DFT results

formula; symmetry; system; theory; remark; result
oxygen-vacancy–nitrogen complex near the interface of an amorphous ZrO₂ film on amorphous Al₂O₃; -; 0.1 Å into the amorphous Al2O3 from interface 1; HSE; one site in one model; "spin-only total magnetic moment of the supercell, charge state 0 1 μB; shortest bond length of the N atom, to Al, charge state 0 1.862 Å; q_IAO(N), charge state 0 -0.75 e; Hirshfeld spin on the main spin-bearing atom, N, q = 0 0.75 μB"
surface reaction SiH₃N(CH₃)₂(a) → N(CH₃)₂(a) + SiH₃(a) on Si-terminated NiSi₂(111) with Ni preadsorbed at 15.6 atoms nm⁻²; -; 1.15 nm² cell; optB88-vdW//rev-vdW-DF2; the same calculation in rev-vdW-DF2 missed its lab check on clean surfaces' barriers; "activation energy from the adsorbed reactant 1.22 eV; apparent activation barrier, referenced to the gas-phase reactant -0.97 eV"
Al substituting for Ti at the (131) twin boundary in C54 TiSi2; -; 2.74 solute atoms per nm², with a the shortest axis and c the longest; PBEsol + Landauer transport; "the same calculation in r2SCAN missed its lab check on pure metals' clean boundaries; may not be converged"; "change in specific resistance relative to the clean grain boundary 0.1 fΩ m²; AR 2.02 fΩ m²; R̄ 55.7 %; areal Landauer conductance 0.2758 ×10¹⁵ S/m²"
bare TiN(100); -; "surface N atom (bonded to 5 Ti, and to C of the adsorbate; level with the adsorbate-free surface's top heavy atom) beside intact adsorbed CH2, coverage 0.86 per nm²"; RPBE ΔSCF on r2SCAN+rVV10 geometries; its lab check passed, but had no case like this; "EB(N 1s) (EF = 0, calibrated to one experimental line) 397.91 eV; binding energy offset of the nitrogen 1s photoemission peak from the substrate's own peak 0.70 eV"
CoTi; Pm-3m; C trapped at a vacancy of Ti, C next to 2 Co and 4 Ti, one Co atom moved from its own site to a site of Ti; r²SCAN; run without spin, though r2SCAN and PBEsol would make the crystal ferromagnetic; "minimum C-Co distance 1.88 Å; minimum C-Ti distance 2.05 Å; distance from C to the nearest occupied ideal Co lattice site 1.45 Å; C displacement from the center of the nearest Co vacancy 3.2 Å"
amorphous In-Ga-Zn oxide (In:Ga:Zn = 1:3:2); -; "O atom (neighbours Ga at 1.88 Å (which has 3 O), Ga at 1.88 Å (5 O), In at 2.13 Å (5 O); 3.28 Å from the defect) at an O vacancy holding one H (charge 0; as H on metal; the missing O was bonded to 2 Ga and 1 Zn; nearest metals Ga at 2.0 Å, Zn at 2.0 Å, Ga at 2.1 Å, Ga at 3.4 Å and Zn at 3.9 Å)"; LAK on r2SCAN geometries; "not checked against measurements; a learned potential made the glass; this form is never the stable one in HSE06"; "one-third of the trace of the ¹⁷O hyperfine tensor -70.7 MHz; smallest-magnitude ¹⁷O A-tensor principal component -61.5 MHz; intermediate-magnitude principal component of the oxygen-17 hyperfine interaction -62.0 MHz; ¹⁷O hyperfine tensor eigenvalue of greatest magnitude -88.6 MHz"
NO at the mono-H-terminated Si(110) surface, one H per topmost Si; -; coverage 0.80 per nm², intact; HSE06-D3//r2SCAN+rVV10; "not checked against measurements; at best metastable, as a reacted form is lower in r2SCAN+rVV10"; adsorption energy (negative if bound) -0.11 eV
amorphous Si₂₈B₂₄N₅₄C₈H₁₀ cell representing SiBCN with 8 at.% H; -; reaction Si-N + CH3OH → Si-OCH3 + H-N of one molecule with one Si-N bond, at one 1.78 Å bond picked as typical, with the attacked Si bonded to 4 N, and the leaving N to 3 Si at angles of 111° and 122° to the bond; transition-state theory on r2SCAN+rVV10; "not checked against measurements; the glass is a bond-switching model; other bonds change too; this glass's gap and easiest reactions may be those of defects; no tunnelling or back reaction"; "log10 of the reaction rate constant k in s⁻¹ at 400 °C, starting from the molecular precursor state beside the bond 7.2; log10 of the reaction rate per bond in s⁻¹ at 400 °C, in equilibrium with the gas at 1 bar -13.8; log10 of the reaction rate constant k in s⁻¹ at 900 °C, starting from the molecular precursor state beside the bond 9.8; log10 of the reaction rate per bond in s⁻¹ at 900 °C, in equilibrium with the gas at 1 bar -6.5"
Co(CO)₂ on Al/Co-terminated CoAl(110) with 13.2 preadsorbed Al atoms/nm²; -; 0.91 nm² cell; rev-vdW-DF2; "this method missed its lab check on clean surfaces; a ligand is bound by another atom than usual"; ΔE_ads relative to the clean surface (positive = weaker adsorption) -0.73 eV
hydroxylated cubic bixbyite In₂O₃(111) (3.4 bridging OH/nm²); -; "Ti atom (in C9H21O3Ti; bonded to 3 O, and to O of the surface) of the adsorbed product of the step O-H* + Ti(OiPr)4 → O-Ti(OiPr)3* + iPrOH, coverage 0.56 per nm²"; r2SCAN ΔSCF on r2SCAN+rVV10 geometries; "its lab check passed, but had no case like this; its calibration, in a metal, may not carry over; the product may have lower forms; less sure for a transition metal in a compound"; binding energy Eb of the titanium 2p3/2 level with respect to the vacuum level of the surface without adsorbates (calibrated to one measured line) 461.44 eV
hydroxylated monoclinic ZrO₂(001) surface bearing 7.5 bridging OH per nm²; -; "reaction O-Ti(NMe2)3* + H2O → O-Ti(NMe2)2(OH)* + HNMe2 (co-reactant's ligand exchange; following O-H* + Ti(NMe2)4 → O-Ti(NMe2)3* + HNMe2; the grafted Ti is bonded to two O and one OH of the surface), 1.07 nm² cell"; r2SCAN+rVV10; -; "ε_HOMO of the starting slab relative to the vacuum level -4.86 eV; vacuum-referenced LUMO level of the slab prior to the reaction -2.34 eV; out-of-plane dipole moment change per cell from the starting surface to the transition state (outward positive) -0.11 e Å"
amorphous phase of La₂Si₂O₇; -; reaction La-O + H2S → La-SH + H-O of one molecule with one La-O bond, at one 2.64 Å bond picked for a low transition state and for a low product, with the attacked La bonded to 9 O, and the leaving O to 3 La at angles of 95° and 138° to the bond; r2SCAN+rVV10; "barely checked against measurements; a learned potential made the glass; other bonds change too; probably about 0.2 eV too low, to judge by coupled cluster on molecules; the search is unsure in glasses with a metal; the attacked bond doesn't fully break"; "transition-state energy relative to the gas-phase molecule and pristine glass -0.48 eV; activation energy relative to the molecule's lowest-energy state next to the bond 0.18 eV"
reaction BCl₂(NiPr₂)(g) + e⁻ → BCl₂(g) + NiPr₂⁻(g); -; -; ωB97M-V//ωB97X-D3(BJ); not checked against measurements; thermodynamic threshold energy at 0 K 4.56 eV
monolayer MoS₂ with one in 16 top-layer S atoms missing; -; etch step CH3F(g) → CH3 (near the surface, with no covalent bond to it) + F (on 2 Mo) (CH3F breaking its C-F bond), 1.40 nm² cell; r2SCAN+rVV10; not checked against measurements; "reactant adsorption energy (negative if bound) -0.25 eV; energy change on forming the product from the separated reactants 0.14 eV"
O vacancy with one H inside, in amorphous GaZnO (cation ratio Ga:Zn = 2:1); -; mean over 13 sites with 2 Ga + 1 Zn around the site; HSE; "a learned potential made the glass; not checked against measurements"; easiest single-hop barrier for conversion of metal-bound hydrogen to hydroxyl, charge state +1 1.34 eV
cubic InP; F4̄3m, No. 216; Cr_In center, net spin 3 μB at charge 0 and 4 μB at charge -1; DD-r2SCAN; "from an extrapolated curve; such barriers missed their lab check, and real ones can be far lower"; "classical barrier for electron capture at charge state 0 (configuration-coordinate diagram) 0.19 eV; classical barrier to hole trapping by the defect in charge state -1, from configuration-coordinate curves 0.93 eV"
amorphous In-Zn mixed oxide with a molar In-to-Zn ratio of 1:2; -; "O atom (of a hydroxyl; neighbours In at 2.17 Å (which has 6 O), In at 2.18 Å (6 O), Zn at 2.19 Å (4 O); H at 0.970 Å; 0.97 Å from the defect) at an O vacancy holding two H (charge +2; as one H on metal and a hydroxyl; the missing O was bonded to 1 In and 3 Zn; nearest metals Zn at 1.7 Å, In at 1.9 Å, Zn at 2.2 Å, Zn at 2.7 Å and In at 3.3 Å)"; LAK on r2SCAN geometries; "such values missed their lab check; a learned potential made the glass"; "¹⁷O quadrupole coupling constant (C_Q) -6.24 MHz; electric field gradient asymmetry parameter 0.34"
anosovite-type N₅Ta₃; -; Re_Ta center, on the 8f site with 6 N neighbours at a mean 2.09 Å; r²SCAN; -; "QTAIM charge of the Re atom with the defect in the +2 charge state 2.50 e; QTAIM charge of the Re atom with the defect in the +1 charge state 2.35 e; QTAIM charge of the Re atom with the defect in the 0 charge state 2.17 e"
polar o-phase (Pca21) Hf₀.₅Zr₀.₅O₂ (111) layer between two grounded Rh (111) contacts; -; 6 cation planes thick, ordered alloy, fcc Rh strained to fit the film, abrupt single-domain model, polarization counted from cubic fluorite, with 1/2 F added for each outermost cation at its top interface, polarized toward the top interface; PBEsol on r2SCAN+rVV10 geometries; "not checked against measurements; rough, as the potential in the film isn't linear; the film became distorted at an interface"; through-thickness electric field in the film (positive along P, negative against it) 1.7 MV/cm
interstitial Ru in amorphous WO₃; -; charge +2, mean over cells' lowest sites; r²SCAN; "this method missed its lab check; a learned potential made the glass"; minimum interatomic distance to Ru 1.90 Å
gas-phase conversion of Ti(OH)I₃ to Ti(OH)₂I₂ via protonolysis by H₂O with release of HI; -; -; ωB97M-V//ωB97X-D3(BJ); "this method missed its lab check on activation energies; a structure keeps a stray imaginary mode"; enthalpy of activation at 298 K (singlet pathway, from separated reactants) 29.5 kJ/mol
theta-Al₂O₃; -; N_O–V_Al pair, charge -3, spin 1/2, on the Al site with 4 O at a mean 1.77 Å and the O site with 3 Al at a mean 1.83 Å, about Cs symmetry, nucleus: Al with 5 O at 1.87 to 2.06 Å and 1 N at 1.92 Å, 1.92 Å from the atom with the most spin, mean of 2 alike; DD-PBE0 on HSE06 geometries; -; "²⁷Al quadrupolar coupling constant -7.03 MHz; ∫(ρ↑ − ρ↓) dV over the atom's Voronoi cell 0.001 electrons"
C-doped GaP (F-43m, 7.7×10²⁰ cm⁻³, 3.12% of P sites substituted); -; periodic array of neutral dopants, at the undoped r2SCAN lattice, no spin-orbit coupling; HSE06 on r2SCAN geometries; this method missed its lab check; "optical m* for p-type carriers 0.457 m0; unscreened plasma energy ħω_p 1.53 eV"
MoN; Pnma; interstitial F, under 1 bar of F2, if no compound forms; r2SCAN+rVV10 on rescaled r2SCAN geometries; "not checked against measurements; the defect's cell may have distorted, which slightly raises its energy"; "log10 of the equilibrium concentration of dissolved F in atoms per host atom at 100 °C -25.9; log10 of the equilibrium concentration of dissolved F in atoms per host atom at 400 °C -16.6; log10 of the equilibrium concentration of dissolved F in atoms per host atom at 800 °C -12.3"
rhombohedral AlLaO₃; R3̄c, No. 167; Sr_La center, net spin 2 μB at charge +1 and 1 μB at charge 0; HISS; "from an extrapolated curve; such barriers missed their lab check, and real ones can be far lower"; "classical barrier to hole trapping by the defect in charge state 0, from configuration-coordinate curves 0.11 eV; Eb (Marcus), hole capture, q = 0 0.12 eV"
amorphous In-Ga oxide (In:Ga = 2:1); -; "O atom (neighbours In at 2.16 Å (which has 5 O), In at 2.18 Å (4 O), In at 2.27 Å (5 O), In at 2.30 Å (6 O); 2.48 Å from the defect) at an O vacancy holding one H (charge +1; as H on metal; the missing O was bonded to 2 In and 1 Ga; nearest metals In at 1.9 Å, Ga at 2.0 Å, In at 2.5 Å, In at 3.4 Å and In at 3.4 Å)"; HSE06 ΔSCF on r2SCAN geometries; "not checked against measurements; a learned potential made the glass; without the cell's charged background, about 0.2 eV higher per unit of positive charge"; O 1s chemical shift in binding energy, referenced to the average of all O sites in the defect-free film 0.30 eV
reactant adduct in the vapor-phase protolysis step Rh(NH₂)Cl₂ + NH₃ → Rh(NH₂)₂Cl + HCl; -; triplet; ωB97X-D3(BJ); -; "scissile Rh–Cl bond distance 2.27 Å; Mayer bond order of the Rh–Cl bond broken in the reaction 0.89; scissile H–N bond distance 1.02 Å; Mayer bond order of the H–N bond broken in the reaction 0.96; d(Rh–N) for the bond formed by the reaction 2.13 Å; Rh-N Mayer bond order (bond formed by the reaction) 0.46"
Si3Ge (P-4m2) with C on 1.56% of the Ge sites (1.9×10²⁰ cm⁻³); -; ordered alloy, periodic array of neutral dopants, at the undoped r2SCAN lattice, no spin-orbit coupling; r²SCAN; not checked against measurements; "folding-corrected conduction band slope dE/dk relative to the undoped band's, at the energy one electron per dopant would fill up to 0.99; spectral weight of the unfolded conduction band at the level corresponding to one electron per dopant 98 %; C character of the conduction band at the Fermi level corresponding to one electron per dopant 0.5 %; site-projected conduction-band weight (replaced atom, before doping, at the level reached with one electron per dopant) 0.6 %"
interstitial Zn in amorphous MgSiO₃; -; charge +2, mean over cells; r²SCAN; a learned potential made the glass; "atoms-in-molecules charge of Zn at the migration TS 1.33 e; net spin moment at the transition state of migration 0.0 μB; nearest-neighbor distance of Zn at the transition state of migration 1.85 Å; deformation energy of the glass at the diffusion transition state 3.70 eV"
freestanding Hf₀.₅Zr₀.₅O₂ membrane with (1̄11) faces and 6 cation layers, derived from the monoclinic P21/c polymorph; -; Hf and Zr in alternate planes, bare, doped with 2 Sm for Hf and 1 O vacancy per 44 Å² cell, dopants in the second cation layer; LDA on r2SCAN+rVV10 geometries; "not checked against measurements; includes a move of the O vacancy to the surface"; "Sm doping energy relative to bixbyite Sm₂O₃ as reactant and monoclinic HfO₂ as product 0.065 eV per Sm; change in the vacuum level difference across the slab relative to the undoped slab (surface closer to the dopants minus surface farther away) -0.24 eV"
SiH₃/Mo(110) with 1.7 acac nm⁻² preadsorbed; -; 1.75 nm² cell, acac: acetylacetonate; optB88-vdW//rev-vdW-DF2; "the same calculation in rev-vdW-DF2 missed its lab check on clean surfaces; an adsorbed state may be short-lived; the search may have missed a lower arrangement of the layer"; formation energy relative to SiH₄(g) and H₂(g) -1.98 eV
a-HfO₂/ML-MoS₂; -; "O dangling bond (backed by three Hf) (charge -1; 2.0 Å into the amorphous HfO2 from the interface; nearest its centre are O at 0.0 Å, Hf at 2.2 Å and Hf at 2.2 Å) in a stack"; PBEsol on HSE06+D3(BJ) geometries; "atoms' shifts narrowly missed their lab check; one small model of the interface"; "defect-induced O 1s XPS binding energy shift in the initial-state approximation, averaged over 2 atoms located 3.0 Å from the center of the defect -0.23 eV; defect-induced initial-state O 1s CLS of a single atom at 3.1 Å from the centre of the defect -0.21 eV; initial-state O 1s core-level shift (CLS) in binding energy due to the defect for a single atom at 3.2 Å from its centre (lower in value of 2 inequivalent sites there) -0.25 eV; initial-state ΔBE(O 1s) due to the defect (single atom, higher ΔBE of 2 site types 3.2 Å from defect center) -0.15 eV; defect-induced initial-state Hf 4f CLS of a single atom at 3.7 Å from the centre of the defect -0.17 eV; defect-induced O 1s XPS binding energy shift in the initial-state approximation, averaged over 2 atoms located 3.8 Å from the center of the defect -0.27 eV"